r2SCAN+U run on Li6Mn5Fe(BO3)6 (space group Pm) finished: V/N = 10.0 Å³/atom
DFT-r2SCAN run on CmVO₄ (space group I4₁/amd) finished: shortest V–O distance = 1.71 Å, closest curium–oxygen separation = 2.39 Å
DFT-r2SCAN run on Ti₂Pd₂In (space group P4₂/mnm) finished: avg. Bader charge (Ti) = 1.45 e, avg. Bader charge (Pd) = -1.39 e, avg. Bader charge (In) = -0.12 e
r2SCAN+rVV10 run on LaPdTe (space group P6̄m2) finished: shortest Pd–Te distance = 2.63 Å, shortest La–Pd distance = 3.37 Å
DFT-r2SCAN run on DyCoIn₅ (space group P4/mmm) finished: interband ε2 averaged over 800–2500 nm = 30
DFT-r2SCAN run on La₂Pd₄AgSn₃ (space group P4̄m2) finished: main component Vzz of the EFG tensor at La = -3.21 ×10²¹ V/m², quadrupole asymmetry parameter for lanthanum = 0.21, La quadrupolar coupling constant CQ (absolute value) = 16.0 MHz, highest La NQR frequency = 3.41 MHz, main component Vzz of the EFG tensor at Ag = 7.56 ×10²¹ V/m², quadrupole asymmetry parameter for silver = 0.00
r2SCAN+rVV10 shifted to the HSE06 gap run on KScSe₂ (space group R3̄m) finished: static refractive index n(0) = 2.39, ε∞ = 5.69, 589 nm refractive index = 2.57, long-wavelength birefringence = 0.176, birefringence at 589 nm = 0.264, photon energy at which the direct absorption coefficient reaches 1 μm⁻¹ = 3.10 eV
DFT-r2SCAN run on LiUZrS4 (space group Imma) finished: saturation magnetization = 0.21 T, electron spin polarisation at εF = 70 %
r2SCAN+U run on Tl₂Co(H₂P₂O₇)₂·2H₂O (space group P1̄) finished: elastic stiffness C11 = 62.4 GPa, elastic stiffness C12 = 8.2 GPa, elastic stiffness C13 = 9.6 GPa, elastic stiffness C22 = 46.4 GPa, elastic stiffness C23 = 13.5 GPa, elastic stiffness C33 = 51.8 GPa
DFT-r2SCAN run on CsRb₂GdF₆ (space group C2/m) finished: average atomic basin volume of cesium from Bader analysis = 37.0 Å^3, average atomic basin volume of rubidium from Bader analysis = 28.5 Å^3, average atomic basin volume of gadolinium from Bader analysis = 14.8 Å^3, average atomic basin volume of fluorine from Bader analysis = 19.2 Å^3
DFT-r2SCAN run on Ti₆VRh₅ (space group Immm) finished: plasma energy = 3.52 eV, rms Fermi velocity ⟨v_F²⟩^(1/2) = 3.27 ×10⁵ m/s, product of resistivity and mean free path = 14.1 ×10⁻¹⁶ Ω m², lowest plasma frequency ωp = 2.64 eV, max. plasma freq. = 4.59 eV, electrical resistivity times electron mean free path (ρ·λ) for transport along the best axis = 8.50 ×10⁻¹⁶ Ω m²
DFT-HSE06 run on K₃PaTa₂O₉ (space group P3̄m1) finished: calculated bandgap energy = 4.34 eV
DFT-r2SCAN run on Y3Pd4Zn2 (space group C2/m) finished: reflectance dip wavelength = 400 nm, reflectance at the dip minimum = 43 %
DFT-r2SCAN run on Ti₃Mn₂Al (space group P4/mmm) finished: absorption cross section per unit volume of a small sphere in water from 400 to 700 nm = 7.7 μm²/μm³, absorption cross section per unit volume of a small sphere in water from 700 to 1350 nm = 2.8 μm²/μm³
DFT-r2SCAN run on Sc₂RhPtIn₄ (space group Amm2) finished: R at λ = 450 nm = 54 %, R at λ = 550 nm = 50 %, R at λ = 633 nm = 53 %, R at λ = 650 nm = 54 %
DFT-r2SCAN run on CoFeAlSe₄ (space group P4₁22) finished: ab-plane effective electron mass = 1.8 m_0, electron effective mass along [001] = 5.2 m_0